Simulation summary

gaseous HfCl(NH3), name: amminechlorohafnium by ωB97M-V without VV10//ωB97X-D3(BJ) (remark: not checked against measurements) => α_iso (static, electronic) 18.1 Å3
gaseous Pt(CO)2(PH3), name: dicarbonyl(phosphine)platinum by ωB97M-V without VV10//ωB97X-D3(BJ) (remark: not checked against measurements) => α_iso (static, electronic) 14.4 Å3
gaseous TiF4(NHMe2), name: (dimethylamine)tetrafluorotitanium by ωB97M-V without VV10//ωB97X-D3(BJ) (remark: not checked against measurements) => α_iso (static, electronic) 10.4 Å3
gaseous MoClI, name: chloroiodomolybdenum by ωB97M-V without VV10//ωB97X-D3(BJ) (remark: not checked against measurements) => α_iso (static, electronic) 14.1 Å3
gaseous MoHCl4, name: tetrachlorohydridomolybdenum by ωB97M-V without VV10//ωB97X-D3(BJ) (remark: not checked against measurements) => α_iso (static, electronic) 16.2 Å3
gaseous Ta(NtBu), name: (tert-butylimido)tantalum by ωB97M-V without VV10//ωB97X-D3(BJ) (remark: not checked against measurements) => α_iso (static, electronic) 20.7 Å3
gaseous CH3CO, name: acetyl radical by ωB97M-V without VV10//ωB97X-D3(BJ) (remark: not checked against measurements) => α_iso (static, electronic) 4.53 Å3
gaseous IrMe, name: methyliridium by ωB97M-V without VV10//ωB97X-D3(BJ) (remark: not checked against measurements) => α_iso (static, electronic) 8.91 Å3